Q: What does ωB97X-D3(BJ) give for the post-reaction complex for the gas-phase ligand metathesis HfCl4 + AlI3 → HfCl3I + AlClI2 (S = 0)?
A: The r(Al–Cl) for the bond made in the reaction is 2.18 Å and the Mayer bond order of the Al–Cl bond formed in the reaction is 0.88.

Q: What does ωB97X-D3(BJ) give for the transition state of the gas-phase ligand exchange GeCl4 + Al(C2H5)3 → GeCl3CH2CH3 + Al(C2H5)2Cl (singlet path)?
A: The d(Al–Cl) of the forming bond is 2.37 Å and the BO_Mayer(Al–Cl) of the forming bond is 0.49.